{"formula": "a-HfO2 (6.7 OH/nm²) with 6.7 HF/nm² adsorbed", "case": "surface area of 1.20 nm² per cell", "xc": "r2SCAN+rVV10", "remark": "a rebuilt layer, which a real surface needn't reach; from a provisional projection; one patch of a glass that a learned potential made", "average ICOHP of the F-Hf bonds for added F coordinated to 1 Hf [eV]": -5.26, "mean fluorine–hafnium bond order (ICOBI) for added fluorine bound to 1 Hf": 0.57}